Calculated properties

- α-SiZr: r2SCAN meta-GGA magnetic moment per atom 0.00 Bohr magnetons per atom
- tetragonal Ag$_{2}$BaSn$_{2}$ (I4/mmm, no. 139): DFT (PBE) formation energy -0.41 eV atom⁻¹
- hexagonal PbRhTb(11$\bar{2}$1) surface (P$\bar{6}$2m, no. 189): RPBE DFT-RPBE energy of side-by-side CH$_{4}$ dissociation products 0.37 eV
- simulated GaIn$_{3}$As$_{4}$: VASP (HSE06, coarse mesh) bimolecular radiative recombination coefficient B 0.425 10⁻¹⁰ cm³/s, base-10 logarithm of the direct electron Auger coefficient -27.88 cm⁶/s, lowest indirect valley (X or L) energy above the direct valley 0.623 eV
- B in Si(001) at +3% strain under As at Δμ = −0.03 eV: VASP (PBE) surface formation energy 0.449 J/m2, potential at the clearing threshold -0.829 eV, avg. surface stress 1.67 N/m, distance from a phase boundary 0.73 eV, segregation energy (E$_{segr}$) 0.258 eV
- tetragonal CsLiS(001) surface (P4/nmm, no. 129): r2SCAN+rVV10 ionization potential (semilocal DFT) 2.17 eV, E$_{vac}$ − E$_{CBM}$ (semilocal DFT) -0.61 eV
- rhombohedral CuI (R-3m): HSE06+D3 formation energy -0.27 eV atom⁻¹ [expt.: CuI (F-43m): formation enthalpy = -67.8 kJ/mol (298.15 K)]
- ScNi3 (Pmmn): r2SCAN meta-GGA (remark: the magnetic order is undecided) magnetic moment per atom 0.00 Bohr magnetons per atom
- rock salt LaN: r2SCAN+rVV10 formation energy -1.58 eV atom⁻¹ [expt.: formation enthalpy = -72 kcal/mol (298 K)]
- trigonal CaLi$_{2}$O$_{2}$ (P$\bar{3}$m1, no. 164), gap: G0W0, wavelength: 193, thickness: 500: r2SCAN meta-GGA computed Kane energy at the minimum direct band gap 5.31 eV
- cubic LuPtSn (F$\bar{4}$3m, no. 216): r2SCAN+rVV10 formation energy -1.12 eV atom⁻¹
- monoclinic Li$_{5}$NpO$_{6}$ (C2/m, no. 12): HSE06 hybrid DFT computed smallest valence-to-conduction band separation at the same k-point 2.96 eV
- tetragonal InIrSn (P4/nmm, no. 129): r2SCAN meta-GGA volume per atom 21.4 A^3/atom
- Ag$_{3}$Pd overlayer on Pt-covered Os(0001) held at 0 °C: RPBE harmonic vibrations stretching frequency ν(M–CO) at the on-top site 425 cm⁻¹
- orthorhombic B$_{2}$LaN$_{3}$(110) surface (C222$_{1}$, no. 20): r2SCAN+rVV10 surface energy σ 1.78 J/m2
- Mg MOF-74 with Ni on 1 of six sites and F on its rings: r2SCAN-D4 E$_{b}$(PH$_{3}$) 95.1 kJ mol⁻¹, ρ 1.10 g/cm^3, LCD 11.1 angstrom, largest free sphere diameter 9.7 angstrom